Calculated properties

| compound | symmetry | case | functional | result | measured |
|---|---|---|---|---|---|
| orthorhombic Nb2BaKN4 | Pmma | - | a learned potential, harmonic, on a structure that the potential relaxed and DFT didn't | frequency of the softest zone-centre optic mode with a machine-learning interatomic potential (negative when imaginary) -54 cm^-1; highest Γ-point phonon frequency without LO-TO splitting (machine-learning potential) 873 cm^-1; lowest phonon frequency at cell-doubling wavevectors from a machine-learning potential (negative if imaginary) -100 cm^-1; largest imaginary phonon frequency from a machine-learning potential (given as negative, 0 if none) -124 cm^-1; maximum phonon frequency (machine-learning potential) 873 cm^-1 | - |
| orthorhombic NbLi5H2Si2O10 | Pmm2 | - | a learned potential, harmonic, on a structure that the potential relaxed and DFT didn't | frequency of the softest zone-centre optic mode with a machine-learning interatomic potential (negative when imaginary) -107 cm^-1; highest Γ-point phonon frequency without LO-TO splitting (machine-learning potential) 3385 cm^-1; lowest phonon frequency at cell-doubling wavevectors from a machine-learning potential (negative if imaginary) -112 cm^-1; largest imaginary phonon frequency from a machine-learning potential (given as negative, 0 if none) -112 cm^-1; maximum phonon frequency (machine-learning potential) 3416 cm^-1 | - |
| hexagonal RhSb | P6_3/mmc | - | PET-OMAD, harmonic (on a structure that the potential relaxed and DFT didn't) | frequency of the softest zone-centre optic mode with a machine-learning interatomic potential (negative when imaginary) 112 cm^-1; highest Γ-point phonon frequency without LO-TO splitting (machine-learning potential) 226 cm^-1; lowest phonon frequency at cell-doubling wavevectors from a machine-learning potential (negative if imaginary) -28 cm^-1; largest imaginary phonon frequency from a machine-learning potential (given as negative, 0 if none) -28 cm^-1; maximum phonon frequency (machine-learning potential) 239 cm^-1 | - |
| Na2Tl | P-3m1 | - | PET-OMAD, harmonic (on a structure that the potential relaxed and DFT didn't) | frequency of the softest zone-centre optic mode with a machine-learning interatomic potential (negative when imaginary) 54 cm^-1; highest Γ-point phonon frequency without LO-TO splitting (machine-learning potential) 157 cm^-1; lowest phonon frequency at cell-doubling wavevectors from a machine-learning potential (negative if imaginary) 18 cm^-1; largest imaginary phonon frequency from a machine-learning potential (given as negative, 0 if none) 0 cm^-1; maximum phonon frequency (machine-learning potential) 178 cm^-1; ⟨ωph⟩ (ML potential) 93 cm^-1 | - |
| SrIr2As2 | I4/mmm | - | PET-MAD, harmonic (on a structure that the potential relaxed and DFT didn't) | frequency of the softest zone-centre optic mode with a machine-learning interatomic potential (negative when imaginary) 85 cm^-1; highest Γ-point phonon frequency without LO-TO splitting (machine-learning potential) 255 cm^-1; lowest phonon frequency at cell-doubling wavevectors from a machine-learning potential (negative if imaginary) -21 cm^-1; largest imaginary phonon frequency from a machine-learning potential (given as negative, 0 if none) -21 cm^-1; maximum phonon frequency (machine-learning potential) 255 cm^-1 | - |
| Zr5TiTc4 | P4/mmm | - | a learned potential, harmonic, on a structure that the potential relaxed and DFT didn't | frequency of the softest zone-centre optic mode with a machine-learning interatomic potential (negative when imaginary) 38 cm^-1; highest Γ-point phonon frequency without LO-TO splitting (machine-learning potential) 307 cm^-1; lowest phonon frequency at cell-doubling wavevectors from a machine-learning potential (negative if imaginary) 18 cm^-1; largest imaginary phonon frequency from a machine-learning potential (given as negative, 0 if none) 0 cm^-1; maximum phonon frequency (machine-learning potential) 308 cm^-1; ⟨ωph⟩ (ML potential) 159 cm^-1 | - |
| hexagonal Be2Ir3Lu | P6/mmm | - | a learned potential, harmonic, on a structure that the potential relaxed and DFT didn't | frequency of the softest zone-centre optic mode with a machine-learning interatomic potential (negative when imaginary) 55 cm^-1; highest Γ-point phonon frequency without LO-TO splitting (machine-learning potential) 674 cm^-1; lowest phonon frequency at cell-doubling wavevectors from a machine-learning potential (negative if imaginary) -63 cm^-1; largest imaginary phonon frequency from a machine-learning potential (given as negative, 0 if none) -63 cm^-1; maximum phonon frequency (machine-learning potential) 702 cm^-1 | - |
| hexagonal Be6Rh4Sc | P-6m2 | - | a learned potential, harmonic, on a structure that the potential relaxed and DFT didn't | frequency of the softest zone-centre optic mode with a machine-learning interatomic potential (negative when imaginary) -180 cm^-1; highest Γ-point phonon frequency without LO-TO splitting (machine-learning potential) 609 cm^-1; lowest phonon frequency at cell-doubling wavevectors from a machine-learning potential (negative if imaginary) -146 cm^-1; largest imaginary phonon frequency from a machine-learning potential (given as negative, 0 if none) -180 cm^-1; maximum phonon frequency (machine-learning potential) 609 cm^-1 | - |
| tetragonal PdTa2Ge2 | I4/mmm | element: Ge | a learned potential, harmonic, on a structure that the potential relaxed and DFT didn't | frequency of the softest zone-centre optic mode with a machine-learning interatomic potential (negative when imaginary) 67 cm^-1; highest Γ-point phonon frequency without LO-TO splitting (machine-learning potential) 282 cm^-1; lowest phonon frequency at cell-doubling wavevectors from a machine-learning potential (negative if imaginary) -111 cm^-1; largest imaginary phonon frequency from a machine-learning potential (given as negative, 0 if none) -111 cm^-1; maximum phonon frequency (machine-learning potential) 326 cm^-1 | - |
| tetragonal SnTa2HfH2 | P4_2/mmc | element: H | a learned potential, harmonic, on a structure that the potential relaxed and DFT didn't | frequency of the softest zone-centre optic mode with a machine-learning interatomic potential (negative when imaginary) 70 cm^-1; highest Γ-point phonon frequency without LO-TO splitting (machine-learning potential) 1616 cm^-1; lowest phonon frequency at cell-doubling wavevectors from a machine-learning potential (negative if imaginary) 50 cm^-1; largest imaginary phonon frequency from a machine-learning potential (given as negative, 0 if none) 0 cm^-1; maximum phonon frequency (machine-learning potential) 1616 cm^-1; ⟨ωph⟩ (ML potential) 527 cm^-1 | - |
| hexagonal HgLi2 | P6_222 | - | a learned potential, harmonic, on a structure that the potential relaxed and DFT didn't | frequency of the softest zone-centre optic mode with a machine-learning interatomic potential (negative when imaginary) -33 cm^-1; highest Γ-point phonon frequency without LO-TO splitting (machine-learning potential) 364 cm^-1; lowest phonon frequency at cell-doubling wavevectors from a machine-learning potential (negative if imaginary) -23 cm^-1; largest imaginary phonon frequency from a machine-learning potential (given as negative, 0 if none) -33 cm^-1; maximum phonon frequency (machine-learning potential) 390 cm^-1 | - |
| SiP2O7 | P63/m | - | a learned potential, harmonic, on a structure that the potential relaxed and DFT didn't | frequency of the softest zone-centre optic mode with a machine-learning interatomic potential (negative when imaginary) 97 cm^-1; highest Γ-point phonon frequency without LO-TO splitting (machine-learning potential) 1331 cm^-1; lowest phonon frequency at cell-doubling wavevectors from a machine-learning potential (negative if imaginary) 42 cm^-1; largest imaginary phonon frequency from a machine-learning potential (given as negative, 0 if none) -43 cm^-1; maximum phonon frequency (machine-learning potential) 1342 cm^-1 | SiP2O7 (cubic, Pa-3): highest zone-centre phonon = 1234 cm⁻¹ (polycrystal, Ag mode, Raman spectroscopy) |
| hexagonal TcZr3Hf3Sb2 | P-62m | - | a learned potential, harmonic, on a structure that the potential relaxed and DFT didn't | frequency of the softest zone-centre optic mode with a machine-learning interatomic potential (negative when imaginary) 76 cm^-1; highest Γ-point phonon frequency without LO-TO splitting (machine-learning potential) 200 cm^-1; lowest phonon frequency at cell-doubling wavevectors from a machine-learning potential (negative if imaginary) -18 cm^-1; largest imaginary phonon frequency from a machine-learning potential (given as negative, 0 if none) -18 cm^-1; maximum phonon frequency (machine-learning potential) 217 cm^-1 | - |
| rhombohedral SrNaKS2O8 | R3 | - | a learned potential, harmonic, on a structure that the potential relaxed and DFT didn't | frequency of the softest zone-centre optic mode with a machine-learning interatomic potential (negative when imaginary) 29 cm^-1; highest Γ-point phonon frequency without LO-TO splitting (machine-learning potential) 1170 cm^-1; lowest phonon frequency at cell-doubling wavevectors from a machine-learning potential (negative if imaginary) -27 cm^-1; largest imaginary phonon frequency from a machine-learning potential (given as negative, 0 if none) -27 cm^-1; maximum phonon frequency (machine-learning potential) 1223 cm^-1 | - |
| BaSrZnPb | F-43m | element: Sr | a learned potential, harmonic, on a structure that the potential relaxed and DFT didn't | frequency of the softest zone-centre optic mode with a machine-learning interatomic potential (negative when imaginary) 65 cm^-1; highest Γ-point phonon frequency without LO-TO splitting (machine-learning potential) 103 cm^-1; lowest phonon frequency at cell-doubling wavevectors from a machine-learning potential (negative if imaginary) 31 cm^-1; largest imaginary phonon frequency from a machine-learning potential (given as negative, 0 if none) 0 cm^-1; maximum phonon frequency (machine-learning potential) 114 cm^-1; ⟨ωph⟩ (ML potential) 75 cm^-1 | - |
| L10 ZnPt | - | element: Zn | PET-OMAD, harmonic (on a structure that the potential relaxed and DFT didn't) | frequency of the softest zone-centre optic mode with a machine-learning interatomic potential (negative when imaginary) 157 cm^-1; highest Γ-point phonon frequency without LO-TO splitting (machine-learning potential) 201 cm^-1; lowest phonon frequency at cell-doubling wavevectors from a machine-learning potential (negative if imaginary) 52 cm^-1; largest imaginary phonon frequency from a machine-learning potential (given as negative, 0 if none) 0 cm^-1; maximum phonon frequency (machine-learning potential) 217 cm^-1; ⟨ωph⟩ (ML potential) 137 cm^-1 | - |